Simulation summary

With WC, we obtain for Pr2O2Se (space group P-3m1) (on the lattice of Pr2O2S) a magnetic moment of 0.80 Bohr magnetons per atom.